DFT results

hybrid DFT (HSE06) gives K3RbGe2As4 (Cm) (+2% uniaxial strain along [100], other dimensions held) a computed band gap of 1.6 eV.
DFT (PBEsol) predicts that trigonal Ru3Si2 (P-3m1) has an elastic constant C33 of 337.4 GPa, an elastic constant C44 of 76.70 GPa, a Drude plasma energy (mean over directions) of 6.312 eV, a Drude plasma energy (in the basal plane) of 6.634 eV, a Drude plasma energy (along c) of 5.613 eV and a resistivity times mean free path, ρλ (mean over directions) of 6.072 10⁻¹⁶ Ω m².